Within r2SCAN+rVV10, Bi$_3$La$_{10}$Te$_3$ (P-62m, hexagonal) is found to have an E$_f$ of -1.18 eV atom⁻¹.

Within HSE06, KTaB2O6 (Pmn21) is found to have a calculated electronic band gap of 5.29 eV.

HfMnGe (P-62m) was studied in r2SCAN, where its lowest formation energy of an A$_B$ + B$_A$ antisite defect pair equals 2.12 eV.

Within the study of adsorption in HSE06 (starting from r2SCAN's structures), a HfOZr(011) slab (P2$_1$/c, monoclinic) is found to have a HSE06 adsorption energy of H of -0.85 eV.

Within r2SCAN+rVV10, Ca$_2$Ni$_3$Rh (R-3m, rhombohedral) is found to have an E$_f$ of -0.23 eV atom⁻¹.

Within HSE06 with spin-orbit coupling, Ba$_5$Bi$_5$O$_{13}$ (C2, monoclinic) is found to have a difference between the direct and fundamental band gaps (HSE06+SOC) of 0.00 eV and a HSE06 energy gap without minus with spin-orbit interaction of 0.08 eV.

Within r2SCAN+rVV10, Cs3HTe2 (P21/c) is found to have a volume per atom of 43.0 Å^3/atom.

Ru16AlSi15 (Fm-3m) was studied in r2SCAN, where its calculated electronic band gap equals 0.00 eV.

Within HSE06+D3, AsInSeZn (R3m, rhombohedral) is found to have a net magnetic moment μ of 0.00 μ_B/atom.

Within PBEsol, Li$_2$MgPb (Fm-3m, cubic) is found to have a net magnetic moment μ of 0.00 μ_B/atom.

a Sc$_5$Te$_4$(110) slab (I4/m, tetragonal) was studied in r2SCAN, where its work function Φ equals 3.30 eV.

The (201) surface of In3AsSe3 (Cm) was studied in r2SCAN+rVV10, where its surface energy σ equals 0.55 J/m2.